First-principles data

Compound; Space group; System; Theory; Result
Ag2 C1 O3; P21/m; -; DFT (r2SCAN); elastic Debye temperature θD 242.7 K
Li2NaAuO (lithium sodium gold oxide); P4/mmm; -; SOGGA11; elastic Debye temperature θD 300.7 K
LiIrS2 (lithium iridium sulfide); P-3m1; -; DFT-PBEsol; elastic Debye temperature θD 337.8 K
ordered CaPd2Si0.5Ge0.5Sb; Amm2; -; DFT (r2SCAN); elastic Debye temperature θD 232.3 K
Ti-Cu-Ag compound TiCu2Ag; P4mm; -; DFT-PBEsol; elastic Debye temperature θD 299.4 K
Cl4 Fr2 I1 Nb1 Se1; I4mm; -; PET-MAD-S 1.6 (machine-learned potential); elastic Debye temperature θD 129.2 K
Nb4AsP3; Pmm2; -; hybrid DFT (HSE06); elastic Debye temperature θD 529.3 K
Ag2 Mg1 Se4 Si1; I-42m; -; HISS; elastic Debye temperature θD 216.0 K
Be2 Hg1 S2 Se1; R3m; -; DFT-PBEsol; elastic Debye temperature θD 315.8 K
La-Zn-Ga compound LaZnGa2; R-3m; -; hybrid DFT (HSE06); elastic Debye temperature θD 309.4 K
Zr-Al-Zn compound ZrAlZn; I4mm; -; DFT-PBEsol; elastic Debye temperature θD 327.7 K
SrCa2O3 (strontium calcium oxide); P-3m1; -; SOGGA11; elastic Debye temperature θD 506.2 K
BaRaSe2 (barium radium selenide); Pmmm; superlattice with 3/3 periodicity; DFT-PBEsol; elastic Debye temperature θD 190.0 K
Al2 As3 B4 Sb3; P3m1; -; DFT-PBEsol; "elastic Debye temperature θD 435.9 K; directional harmonic mean hole mass ⟨1/mh*⟩⁻¹ 0.252 m0"
ordered MgBe2S1.5Se1.5; P3m1; -; DFT-PBEsol; elastic Debye temperature θD 397.9 K
ordered In0.2Ga0.8Sb; Imm2; -; PET-OMat-S (machine-learned potential); elastic Debye temperature θD 226.2 K
Al4NPAs2; I-4; -; DFT-PBEsol; elastic Debye temperature θD 481.6 K
SnSi11 (tin silicide); P3m1; -; DFT-PBEsol; elastic Debye temperature θD 504.8 K
MgTa2O6; Amm2; -; HISS; elastic Debye temperature θD 253.0 K
Rb2ZnH4 (rubidium zinc hydride); I4/mmm; -; DFT (LDA); elastic Debye temperature θD 266.6 K
TaRuRhAl; I-4m2; -; DFT-PBEsol; elastic Debye temperature θD 401.6 K
Be2CdSe3; Cc; -; MACE-MPA-0 (machine-learned potential); elastic Debye temperature θD 301.8 K
Ag1 Br1 Cl3 In1; P1; -; DFT-PBEsol; elastic Debye temperature θD 84.62 K
MgZn5Te2Se4; Cm; -; MACE-MPA-0+D3(BJ) (machine-learned potential); elastic Debye temperature θD 220.6 K